Computed values

| formula | system | method | remark | thermochemical onset at 0 K [eV] |
|---|---|---|---|---|
| gas-phase dissociative ionization e⁻ + Sn(OH)(dmamp) → Sn(OH) + dmamp⁺ (rearranged) + 2 e⁻ | dmamp: 1-dimethylamino-2-methyl-2-propoxo | ωB97M-V//ωB97X-D3(BJ) | not checked against measurements | 8.86 |
| the gas-phase dissociative ionization e⁻ + Si(NH2)4 → Si(NH2)3⁺ + NH2 + 2 e⁻ | - | B2GP-PLYP-D3(BJ)//ωB97X-D3(BJ) | not checked against measurements | 10.10 |
| gas-phase dissociative electron attachment e⁻ + GaH2(NEt2) → GaH(NEt2) + H⁻ | - | r2SCAN-D4//ωB97X-D3(BJ) | not checked against measurements | 2.66 |
| the gas-phase dissociative electron attachment e⁻ + SiMe2(OSiMe3) → SiMe(OSiMe3) + CH3⁻ | - | B2GP-PLYP-D3(BJ)//ωB97X-D3(BJ) | not checked against measurements | 2.35 |
| gas-phase EI fragmentation pathway GeBrI$_3$ + e⁻ → GeI$_3$ + Br⁺ + 2e⁻ | - | CCSD(T)//ωB97X-D3(BJ) | not checked against measurements | 14.59 |
| gas-phase dissociative electron attachment e⁻ + AlCl(NMe2)2 → Al(NMe2)2⁻ + Cl | - | B2GP-PLYP-D3(BJ)//ωB97X-D3(BJ) | not checked against measurements | 4.14 |
| gas-phase ion-pair formation e⁻ + AlH(iBu) → AlH⁻ + iBu⁺ (rearranged) + e⁻ | - | r2SCAN-D4//ωB97X-D3(BJ) | not checked against measurements | 7.97 |
| gas-phase dissociative ionization e⁻ + Ga(O)Me → GaO + CH3⁺ + 2 e⁻ | - | PBE0-D3(BJ)//ωB97X-D3(BJ) | not checked against measurements | 12.82 |
| dissociative attachment process e + ZrF$_3$Cl → F + ZrF$_2$Cl⁻ in the gas phase | - | CCSD(T)//ωB97X-D3(BJ) | not checked against measurements | 5.42 |
| the gas-phase dissociative ionization e⁻ + SiCl2(thf) → SiCl2⁺ + THF + 2 e⁻ | thf: tetrahydrofuran | B2GP-PLYP-D3(BJ)//ωB97X-D3(BJ) | not checked against measurements | 10.34 |
| the gas-phase dissociative electron attachment e⁻ + IrO2Cl → IrO2 + Cl⁻ | - | r2SCAN-D4//ωB97X-D3(BJ) | not checked against measurements | 0.21 |
| the gas-phase dissociative electron attachment e⁻ + InMe2(nPr) → InMe2⁻ + nPr | - | ωB97M-V//ωB97X-D3(BJ) | not checked against measurements | 1.32 |
| the gas-phase dissociative electron attachment e⁻ + TiCl3(NEtMe) → TiCl3⁻ + NEtMe | - | B2GP-PLYP-D3(BJ)//ωB97X-D3(BJ) | not checked against measurements | 1.41 |
| gas-phase dissociative ionization e⁻ + AlCl2(OPh) → AlCl2⁺ + OPh + 2 e⁻ | - | PBE0-D3(BJ)//ωB97X-D3(BJ) | not checked against measurements | 11.81 |
| gas-phase dissociative ionization e⁻ + PhCF3 → C7H4F3⁺ (SMILES FC(F)(F)c1[c]cccc1) + H + 2 e⁻ | parent molecule: trifluoromethylbenzene | ωB97M-V//ωB97X-D3(BJ) | - | 13.53 |
| dissociative electron attachment to gas-phase SiF(OH)$_3$ yielding F⁻ and Si(OH)$_3$ | - | PBE0-D3(BJ)//ωB97X-D3(BJ) | not checked against measurements | 3.55 |
| gas-phase dissociative electron attachment e⁻ + Te(OH)(OMe) → Te(OMe)⁻ + OH | - | r2SCAN-D4//ωB97X-D3(BJ) | not checked against measurements | 0.96 |
| gas-phase dissociative electron attachment e⁻ + SiMe(OMe)2 → Si(OMe)2 + CH3⁻ | - | PBE0-D3(BJ)//ωB97X-D3(BJ) | not checked against measurements | 1.90 |
| the gas-phase dissociative ionization e⁻ + GaMe(SMe) → Ga(SMe)⁺ + CH3 + 2 e⁻ | - | B2GP-PLYP-D3(BJ)//ωB97X-D3(BJ) | not checked against measurements | 9.39 |
| gas-phase ion-pair formation e⁻ + GeMe(NH2)3 → Ge(NH2)3⁺ + CH3⁻ + e⁻ | - | r2SCAN-D4//ωB97X-D3(BJ) | not checked against measurements | 9.32 |
| gas-phase dissociative ionization e⁻ + As(SiMe3)Cl2 → AsCl2 + SiMe3⁺ + 2 e⁻ | - | r2SCAN-D4//ωB97X-D3(BJ) | not checked against measurements | 8.86 |
| gas-phase dissociative electron attachment e⁻ + RuMeCl → RuMe + Cl⁻ | - | PBE0-D3(BJ)//ωB97X-D3(BJ) | not checked against measurements; a ground state's spin is unsure | 0.18 |
| gas-phase dissociative electron capture by [BCl$_3$(py)] producing [BCl$_3$]⁻ and neutral pyridine | py: pyridine | r2SCAN-D4//ωB97X-D3(BJ) | not checked against measurements | 0.45 |
| e + SeCl(SH) → SH + SeCl+ + 2e (dissociative ionization, gas phase) | - | ωB97M-V//ωB97X-D3(BJ) | not checked against measurements | 11.68 |
| InCl(OH)⁻ + OH channel of dissociative attachment to InCl(OH)$_2$ in the gas phase | - | PBE0-D3(BJ)//ωB97X-D3(BJ) | not checked against measurements | 0.51 |
| the gas-phase ion-pair formation e⁻ + TeH(NEtMe) → TeH⁻ + NEtMe⁺ (rearranged) + e⁻ | - | CCSD(T)//ωB97X-D3(BJ) | not checked against measurements | 4.91 |
| the gas-phase dissociative ionization e⁻ + SFCl → SF⁺ + Cl + 2 e⁻ | - | B2GP-PLYP-D3(BJ)//ωB97X-D3(BJ) | not checked against measurements | 12.73 |
| the gas-phase dissociative ionization e⁻ + GaBr3(C2H4) → GaBr2(C2H4) + Br⁺ + 2 e⁻ | - | PBE0-D3(BJ)//ωB97X-D3(BJ) | not checked against measurements | 15.14 |
| the gas-phase dissociative ionization e⁻ + GaH(OH2) → GaH⁺ + H2O + 2 e⁻ | - | ωB97M-V//ωB97X-D3(BJ) | not checked against measurements | 8.71 |
| gas-phase ion-pair formation e⁻ + Me2S → SMe⁻ + CH3⁺ + e⁻ | parent molecule: dimethyl sulfide | CCSD(T)//ωB97X-D3(BJ) | not checked against measurements | 11.07 |
| the gas-phase ion-pair formation e⁻ + RuI4 → RuI3⁺ + I⁻ + e⁻ | - | ωB97M-V//ωB97X-D3(BJ) | not checked against measurements; a ground state's spin is unsure | 7.27 |
| gas-phase ion-pair formation e⁻ + Ni(C2Me2)(CO)2 → Ni(CO)2⁻ + MeC≡CMe⁺ + e⁻ | C2Me2: 2-butyne | r2SCAN-D4//ωB97X-D3(BJ) | not checked against measurements; the double hybrid and the other functionals disagree | 10.05 |